Computed values

Task: estimate the r2SCAN result for the (100) surface of ZnTa2O6 in P42/mnm (7.1 Å film).
Answer: surface formation energy 1.14 J/m²

Q: What does LDA give for the (101) tetragonal TiZn₃Zr₂ surface in No. 123 (9.2 Å thick film) (remark: doubtful: it includes the strain energy of another functional's geometry)?
A: The surface formation energy is 2.23 J/m².

Task: estimate the r²SCAN+rVV10+SOC result for the (0001) surface of IrPt3Sb8 in R-3 (3.7 Å film) (remark: doubtful: it includes the strain energy of another functional's geometry).
Answer: surface formation energy 0.90 J/m²

Task: estimate the MS-B86bl result for the (001) surface of TiPdP in Pnma (14.6 Å film) (remark: doubtful: it includes the strain energy of another functional's geometry).
Answer: surface formation energy 1.67 J/m²

Q: What does r2SCAN give for the (100) monoclinic AuNaSe₂ surface in No. 14 (13.6 Å thick film)?
A: The surface formation energy is 0.30 J/m².

Task: estimate the PBEsol result for the (112̄0) trigonal C₂Ga₂Mo₃V surface in No. 156 (4.5 Å thick film).
Answer: surface formation energy 2.62 J/m²

Q: What does LDA give for the (100) surface of MgZr2Sn in I4/mmm (8.6 Å film) (remark: doubtful: it includes the strain energy of another functional's geometry)?
A: The surface formation energy is 1.51 J/m².

Task: estimate the PET-OMat-S (machine-learned potential) result for the (100) surface of YMnVSi2 in I-4m2 (3.8 Å film).
Answer: surface formation energy 1.81 J/m²